Simulation summary

## monoclinic NaInCl3 [P21], temperature: 900, bands: hse06, carriers: electrons, doping: 19
phonons at Γ and the response to a field (r2SCAN) results
low-frequency dielectric constant used as input to AMSET: 16.5
effective POP energy: 20 meV